compound  case  theory  remark  result
monolayer MoS2, with one top S in 16 missing  etch step CH3Cl(g) → CH3 (near the surface, with no covalent bond to it) + Cl (on 3 Mo) (CH3Cl breaking its C-Cl bond), 1.40 nm² cell  r2SCAN+rVV10  its k-points omit Γ, so the gap may be too wide  highest occupied level of the slab (before the step, relative to vacuum) -6.07 eV; lowest unoccupied level of the slab (before the step, relative to vacuum) -4.85 eV
amorphous phase of In-Ga-Zn-O with 2:1:2 cation stoichiometry  O atom (bonded to 1 In and 2 Ga; 2.99 Å from the defect) at interstitial H (charge -1; as H on metal; nearest metals Ga at 1.6 Å, Ga at 1.9 Å, Zn at 3.1 Å, In at 3.1 Å and Ga at 3.4 Å)  LAK on r2SCAN geometries  such values missed their lab check; a learned potential made the glass; usually not the lowest form at this charge; includes a lasting rearrangement of the glass  quadrupole coupling C_Q of ¹⁷O 4.44 MHz
bare GaAs(110)  C atom (bonded to 3 H and Pt; C-Pt 2.06 Å; one of 2 alike) of intact adsorbed Pt(MeCp)Me3, coverage 0.74 per nm²  r2SCAN ΔSCF on r2SCAN+rVV10 geometries  its lab check passed, but had no case like this; partly dissociated, with a bond stretched by over 18%; a charge-transfer final state, so the main line may lie higher  core-level C 1s binding energy (from the vacuum level of the adsorbate-free surface, calibrated to one measured line) 288.43 eV
a-In-Ga-O (cation ratio In:Ga = 2:1)  O atom (bonded to 2 In and 1 Ga at 1.90 to 2.30 Å), melt-quench model no. 7, without defects  r2SCAN with semicore states  such values missed their lab check; a learned potential made the glass; the sign means little, as η is near 1  quadrupole coupling C_Q of ¹⁷O -3.40 MHz